K<sub>3</sub>Sr<sub>16</sub>Sm<sub>5</sub>SbAsS<sub>22</sub> [Cm, monoclinic]; r2SCAN+rVV10; formation energy: -2.31 eV per atom
YPtAs [P-6m2, hexagonal]; DFT (r2SCAN); formation energy: -1.37 eV per atom
cubic Rb3Sb [Fm-3m]; r2SCAN+rVV10; formation energy: -0.52 eV per atom
SrY<sub>2</sub>Te<sub>4</sub> [R-3m, rhombohedral]; r2SCAN+rVV10; formation energy: -1.72 eV per atom
Nd<sub>6</sub>O<sub>7</sub>Se<sub>2</sub> [P-3m1, trigonal]; DFT (r2SCAN); formation energy: -3.40 eV per atom
Ba<sub>2</sub>Pt [Pnma, orthorhombic]; r2SCAN+rVV10; formation energy: -0.60 eV per atom
CsTa5Te10 [Amm2]; r2SCAN+rVV10; formation energy: -0.49 eV per atom
Ir<sub>16</sub>Be<sub>8</sub>Si<sub>8</sub>H [Immm, orthorhombic], no spin; DFT (r2SCAN); formation energy: -0.61 eV per atom
ZrSn2 [I4/mcm]; DFT (r2SCAN); formation energy: -0.25 eV per atom
YPO<sub>4</sub> [P2<sub>1</sub>/c, monoclinic]; r2SCAN+rVV10; formation energy: -3.33 eV per atom
MoCoB [Pnma, orthorhombic]; r2SCAN+rVV10; formation energy: -0.39 eV per atom
Hf<sub>3</sub>Pt<sub>3</sub>CuInSn<sub>2</sub> [Imm2, orthorhombic]; DFT (r2SCAN); formation energy: -0.86 eV per atom